| formula | space group | system | functional | surface energy [J m-2] |
|---|---|---|---|---|
| Y3PdZn3Si2 | P-62m, No. 189 | (10-10) surface, 5.9 Å thick film | r²SCAN+SOC | 1.52 |